{"compound": "Pt₇Pd", "space_group": "#225", "method": "EAM (force field)", "lowest zone-center optical phonon frequency (negative if imaginary) [1/cm]": 69.73}
{"compound": "PdAuZn", "space_group": "I4mm", "method": "HSE12s", "remark": "doubtful: it relaxed to a cell whose proportions differ from the given one's by over 8%", "lowest zone-center optical phonon frequency (negative if imaginary) [1/cm]": 101.1}
{"compound": "RuGa₂Al₆", "space_group": "#189", "method": "HISS", "lowest zone-center optical phonon frequency (negative if imaginary) [1/cm]": 98.69}
{"compound": "Al₃B₂As₅", "space_group": "#44", "system": "-3% isotropic strain within the (100) plane", "method": "HSE06", "lowest zone-center optical phonon frequency (negative if imaginary) [1/cm]": 77.55}
{"compound": "Hf₃Pd₂Zn", "space_group": "#99", "method": "PBEsol", "lowest zone-center optical phonon frequency (negative if imaginary) [1/cm]": 67.35}
{"compound": "BaSr₃SbBr₅", "space_group": "#44", "system": "-2.4% isotropic strain within the (010) plane", "method": "PBEsol", "lowest zone-center optical phonon frequency (negative if imaginary) [1/cm]": 35.04}
{"compound": "Ag₂CdGeS₄", "space_group": "#121", "system": "+1% [100] uniaxial strain", "method": "PBEsol", "lowest zone-center optical phonon frequency (negative if imaginary) [1/cm]": 35.60}
{"compound": "FePt", "space_group": "#123", "system": "with the lattice vectors of TaPt", "method": "HSE06", "lowest zone-center optical phonon frequency (negative if imaginary) [1/cm]": 100.1}
{"compound": "Sr₃MgN", "space_group": "#221", "method": "PET-MAD-S 1.6 (machine-learned potential)", "lowest zone-center optical phonon frequency (negative if imaginary) [1/cm]": 91.63}
{"compound": "ordered Cd₀.₂₅Zn₀.₇₅Te", "space_group": "#6", "method": "PBEsol", "lowest zone-center optical phonon frequency (negative if imaginary) [1/cm]": 30.69}
{"compound": "MoPdNi₂Ge₂", "space_group": "#99", "system": "-1% [001] uniaxial strain", "method": "SevenNet-l3i5 (machine-learned potential)", "lowest zone-center optical phonon frequency (negative if imaginary) [1/cm]": 80.89}
{"compound": "ordered SnSe₀.₇₅Te₀.₂₅", "space_group": "#166", "method": "PBEsol", "lowest zone-center optical phonon frequency (negative if imaginary) [1/cm]": 33.63}
{"compound": "Bi2PbSnO6", "space_group": "R-3", "method": "r2SCAN", "lowest zone-center optical phonon frequency (negative if imaginary) [1/cm]": 58.35, "Tr(κ_L)/3 at room temperature [W m-1 K-1]": 1.684, "κ_L perpendicular to c at room temperature [W m-1 K-1]": 1.794, "c-axis phonon thermal conductivity κ_ph at room temperature [W m-1 K-1]": 1.464, "lattice thermal conductivity (κ_xx + κ_yy + κ_zz)/3 at room temperature with one isotope per element [W m-1 K-1]": 1.685}
{"compound": "Nb₂MoZn", "space_group": "#123", "method": "PBEsol", "lowest zone-center optical phonon frequency (negative if imaginary) [1/cm]": 139.6, "phonon-limited in-plane resistivity ρ_ab at room temperature [μΩ·cm]": 15.21, "phonon-limited resistivity along the c axis at room temperature [μΩ·cm]": 20.54, "λ": 0.290, "300 K electron mean free path [nm]": 9.291}
{"compound": "In₃Al₂N₃P₂", "space_group": "#160", "method": "PBEsol", "lowest zone-center optical phonon frequency (negative if imaginary) [1/cm]": 34.96}
{"compound": "Ta₃Ni", "space_group": "#123", "method": "PET-OMat-S (machine-learned potential)", "lowest zone-center optical phonon frequency (negative if imaginary) [1/cm]": 90.08}
{"compound": "ordered Ba₀.₅Ca₀.₅S", "space_group": "#194", "method": "LDA", "lowest zone-center optical phonon frequency (negative if imaginary) [1/cm]": 66.08}
{"compound": "KNa₂TlBrCl₃", "space_group": "#6", "system": "+3% isotropic strain within the (001) plane", "method": "SevenNet-0 (machine-learned potential)", "lowest zone-center optical phonon frequency (negative if imaginary) [1/cm]": 40.28}
{"compound": "2H-MoTe₂", "system": "+1.5% shear, axes [11̄00] and [0001]", "method": "r²SCAN+rVV10", "lowest zone-center optical phonon frequency (negative if imaginary) [1/cm]": 23.08}
{"compound": "Pb₃CdSeTe₃", "space_group": "#38", "method": "GFN1-xTB (tight binding)", "remark": "doubtful: it relaxed to a cell whose proportions differ from the given one's by over 8%", "lowest zone-center optical phonon frequency (negative if imaginary) [1/cm]": 26.36}
{"compound": "Cs₂MgPbTe₄", "space_group": "#121", "method": "PBEsol", "lowest zone-center optical phonon frequency (negative if imaginary) [1/cm]": 33.38}
{"compound": "TlMgScCl₆", "space_group": "#149", "method": "HSE06", "lowest zone-center optical phonon frequency (negative if imaginary) [1/cm]": 37.17}
{"compound": "Al₄NP₂Sb", "space_group": "#115", "system": "-1.6% isotropic strain within the (110) plane", "method": "PBEsol", "lowest zone-center optical phonon frequency (negative if imaginary) [1/cm]": 51.95}
{"compound": "Rh₃P₃I₅Br", "space_group": "#157", "method": "rVV10", "lowest zone-center optical phonon frequency (negative if imaginary) [1/cm]": 40.91}
{"compound": "Pb6ZnSe7", "space_group": "I4/mmm", "method": "PBEsol", "lowest zone-center optical phonon frequency (negative if imaginary) [1/cm]": -115.5}
{"compound": "Ga2Al2PAs3", "space_group": "R3m", "method": "GFN1-xTB (tight binding)", "lowest zone-center optical phonon frequency (negative if imaginary) [1/cm]": 42.41}
{"compound": "FrScO₂", "space_group": "#194", "method": "r2SCAN", "lowest zone-center optical phonon frequency (negative if imaginary) [1/cm]": 35.14, "orientationally averaged electronic relative permittivity ε_r,∞": 4.462, "zero-frequency electronic refractive index (directional average)": 2.112, "optical anisotropy Δn (n_e − n_o)": -0.130}
{"compound": "Ti₃Al₃Si₂C₄", "space_group": "#164", "method": "HSE06", "lowest zone-center optical phonon frequency (negative if imaginary) [1/cm]": 31.62}
{"compound": "V₄GaGe", "space_group": "#123", "method": "SevenNet-l3i5 (machine-learned potential)", "lowest zone-center optical phonon frequency (negative if imaginary) [1/cm]": 107.4}
{"compound": "CsRb₂TeF", "space_group": "#123", "method": "SevenNet-l3i5 (machine-learned potential)", "lowest zone-center optical phonon frequency (negative if imaginary) [1/cm]": 12.29}
{"compound": "Mo₂Cu₃Ag₃", "space_group": "#38", "method": "PBEsol", "lowest zone-center optical phonon frequency (negative if imaginary) [1/cm]": 33.25}
{"compound": "Cu2VS4", "space_group": "P-42m", "system": "+1.6% biaxial strain in the (001) plane", "method": "HSE06+D3(BJ)", "lowest zone-center optical phonon frequency (negative if imaginary) [1/cm]": 73.37}